DFT results

- Ga vacancy near the Si$_3$N$_4$ interface on both polar faces of Al$_{0.25}$Ga$_{0.75}$N, site 3.2 Å inside Al$_{0.25}$Ga$_{0.75}$N from interface 1, where the metal face (0001) of Al$_{0.25}$Ga$_{0.75}$N meets Si$_3$N$_4$, with 4 N nearest neighbours: TASK (remark: one site in one model; the defect moves or rebonds away from this site; the same calculation in HSE06 missed its lab check) transition level above valence band of Al0.25Ga0.75N (+3/0) 0.24 eV